First-principles data

According to HSE06-D3(BJ)//r²SCAN+rVV10, the reaction Sr* + 2 F* + NH3(g) → Sr vacancy + SrF2(NH3)(g) at a top Sr atom (originally bonded to 7 F) on SrF2(111) (1.29 nm² cell) (remark: not checked against measurements) has an overall reaction energy, normalized per atom removed of 5.81 eV.
According to r²SCAN+rVV10, the reaction Sn* + 4 F* + 2 CH3OH(g) → Sn vacancy + SnF2(OCH3)2(g) + 2 HF(g) at a top Sn atom (originally bonded to 6 F) on SnF4(001) (1.65 nm² cell) (remark: this method missed its lab check on which materials etch) has an overall reaction energy, normalized per atom removed of 5.06 eV.